r2SCAN+D3(BJ)-ATM run on cubic perovskite CsMgCl3 [Pm-3m] finished: orientationally averaged electronic relative permittivity ε_r,∞ = 2.877, long-wavelength index of refraction (isotropic average) = 1.696, optical birefringence (extraordinary minus ordinary) = 0.000
DFT (LDA) run on BaRuSb [P4/nmm] finished: computed band gap E_g = 0.00 eV
DFT-HSE06 run on cubic AsNa3S4 [I-43m] finished: atomic volume = 22.1 Å^3/atom
DFT-r2SCAN run on rhombohedral Ta4Ti [R-3m], ε_biax = -3.6% in the (0001) plane finished: lattice constant a = 4.493 angstrom, c-axis length = 14.76 angstrom, mass per unit volume = 14.90 g/cm3, average nearest-neighbor distance = 2.771 angstrom, minimum first-shell coordination distance d_min of Ta = 2.766 angstrom, d_max from Ta to its first coordination shell = 2.998 angstrom
MACE-MPA-0 (machine-learned potential) run on trigonal Mo5Ta4 [P-3m1] finished: shear modulus (VRH average) = 99.47 GPa, modulus of elasticity (Hill average) = 267.5 GPa, C11 = 414.7 GPa, C12 = 214.0 GPa, C13 = 237.5 GPa, C33 = 376.0 GPa
PET-OMAD-S (machine-learned potential) run on hexagonal CaGeInRh3 [P-6m2] (remark: without LO-TO splitting) finished: highest phonon wavenumber at q = 0 (without LO–TO splitting) = 274 cm⁻¹
r2SCAN+D3(BJ) run on triclinic AgGaMgSSe2 [P1] finished: E_form = -0.88 eV per atom
DFT-r2SCAN run on hexagonal BaNiSe3 [P63/mmc] finished: atomic volume = 24.8 Å^3/atom